At the PBE level, TaW2N3 (Cm) shows a DOS within ~0.2 eV of EF of 0.437 states/eV per atom.

At the PBE+D3 level, SnGeS2Te2 (Pm) (under 4.5 GPa pressure) shows a DOS within ~0.2 eV of EF of 0.412 states/eV per atom.

At the PW91 level, A15 Nb3Si (Pm-3n) (at 8 GPa) shows a DOS within ~0.2 eV of EF of 1.266 states/eV per atom.

According to PBE+D3(BJ), BiVSe4 (P-6m2) has a DOS within ~0.2 eV of EF of 0.560 states/eV per atom, a spin polarization near EF of -10.73 % and a maximum local spin moment of 1.023 μB.

According to PBEsol+SOC, PtAgSn2 (P-3m1) has a DOS within ~0.2 eV of EF of 0.411 states/eV per atom and a mean Fermi speed of 8.080 10⁵ m/s.

According to PBE, ZrTi3NbN5 (I4mm) ((001) biaxial strain, ε = +3%) has a DOS within ~0.2 eV of EF of 0.480 states/eV per atom, an energy relative to the unstrained structure of 33.12 meV per atom and a ⟨σ∥⟩ (tension positive) of 15.70 GPa.

At the LDA level, Ga2Se2Te (R3m) shows a DOS within ~0.2 eV of EF of 0.290 states/eV per atom.

At the r2SCAN level, WSiC2 (P6_3mc) shows a DOS within ~0.2 eV of EF of 0.332 states/eV per atom.

At the r2SCAN level, Ti3VWC5 (R3m) shows a DOS within ~0.2 eV of EF of 0.309 states/eV per atom.

According to LDA, corundum-type dititanium trioxide (R-3c) (remark: doubtful) has a DOS within ~0.2 eV of EF of 0.399 states/eV per atom.

According to r2SCAN, MgAuGa (P-62m) (+2% biaxial strain in the (11-20) plane, other dimensions held) has a DOS within ~0.2 eV of EF of 0.293 states/eV per atom and a ⟨σ∥⟩ (tension positive) of 3.601 GPa.

At the PBEsol level, VWC2 (Pmm2) (-1.5% biaxial strain in the (001) plane) shows a DOS within ~0.2 eV of EF of 0.695 states/eV per atom, a mean Fermi speed of 3.093 10⁵ m/s, an energy relative to the unstrained structure of 10.16 meV per atom and a ⟨σ∥⟩ (tension positive) of -11.52 GPa.

At the PBE level, zirconium monogermanide (Fm-3m) shows a DOS within ~0.2 eV of EF of 0.257 states/eV per atom, a mean Fermi speed of 4.577 10⁵ m/s, a shear modulus (VRH average) of 46.41 GPa, a Young's modulus (Voigt–Reuss–Hill average) of 122.1 GPa, an elastic modulus C11 of 260.0 GPa and an elastic modulus C12 of 35.57 GPa.

At the revPBE level, L10 NiFe (+1.5% axial strain along [001] at fixed cross-section) shows a DOS within ~0.2 eV of EF of 0.635 states/eV per atom, a mean Fermi speed of 4.600 10⁵ m/s, a spin polarization near EF of -45.65 % and a maximum local spin moment of 2.679 μB. As measured, unstrained Fe0.5Ni0.5 (alloy, Fm-3m) has an ordered moment of 2.54 μB (single crystal, for Fe, 300 K, disordered, neutron scattering).

At the MS2 level, SnGeO2Se2 (Cmmm) shows a DOS within ~0.2 eV of EF of 0.395 states/eV per atom.

According to LDA, Ti2SeS (Pmm2) (remark: doubtful) has a DOS within ~0.2 eV of EF of 0.205 states/eV per atom.